Cr5 Ge1 in Cmmm by DFT (r2SCAN) → E_f 0.03 eV atom⁻¹
Ba1 F6 Sr1 Ti1 in Imm2 by r2SCAN+U (remark: the magnetic order is undecided) → total magnetic moment per atom 0.22 Bohr magnetons per atom
Mo1 O4 P1 in Cmcm by r2SCAN+U → density 4.46 g/cc, decomposition energy ΔEd (compound minus competing phases) -93 meV per atom
In4 N5 Sc1 in Cmc21 by DFT (r2SCAN) → decomposition energy ΔEd (compound minus competing phases) 63 meV per atom
Ge1 Ni1 O4 Zn1 in P4122 by r2SCAN+U → average volume per atom 10.2 Å³ per atom
La1 O6 Ti3 in P21/c by r2SCAN+U → E_f -3.34 eV atom⁻¹
As2 Ba3 Cd1 O5 Sc2 Zn1 in I-4m2 by DFT (r2SCAN) → E_f -2.52 eV atom⁻¹
Al5 Ga1 Mn4 in C2/m by DFT (r2SCAN) → maximum on-site magnetic moment 3.04 Bohr magnetons, net magnetization 0.89 T, magnitude of the spin polarization at the Fermi level 18 %, FM stabilisation energy against the most favourable competing order 24 meV per magnetic atom
Ba2 Fe3 O8 in I-42m by hybrid DFT (HSE06) → computed min. direct gap 3.15 eV, density 3.91 g/cc, decomposition energy ΔEd (compound minus competing phases) 4 meV per atom
Be2 F8 Sn1 in Pbam by DFT (r2SCAN) → average volume per atom 12.3 Å³ per atom
post-perovskite magnesium metagermanate by DFT (r2SCAN) → E_f -2.21 eV atom⁻¹; vs experimental value: MgGeO3 (phase not stated): formation enthalpy = -1208.3 kJ/mol (298 K)
B1 Bi1 Ni1 in C2/c by r2SCAN+rVV10 → E_f -0.08 eV atom⁻¹